| Crystal | Theory | Result |
|---|---|---|
| the gas-phase oxidative addition IrCl3 + Si2H6 → Ir(SiH3)2Cl3 | ωB97M-V//ωB97X-D3(BJ) | Eckart tunneling correction factor at 100 °C for the highest transition state on the triplet path 1; Eckart tunneling correction factor at 200 °C for the highest transition state on the triplet path 1; Eckart tunneling correction factor at 300 °C for the highest transition state on the triplet path 1; Eckart tunneling correction factor at 400 °C for the highest transition state on the triplet path 1 |
| reaction of Mo(CH2CHCH2)4 with N2H4 to form Mo(CH2CHCH2)3(NH2NH) and CH3CHCH2 in the gas phase | ωB97M-V//ωB97X-D3(BJ) | Eckart tunnelling factor κ at 100 °C for the highest TS 3.1; Eckart tunnelling factor κ at 200 °C for the highest TS 1.9; Eckart tunnelling factor κ at 300 °C for the highest TS 1.5; Eckart tunnelling factor κ at 400 °C for the highest TS 1.4 |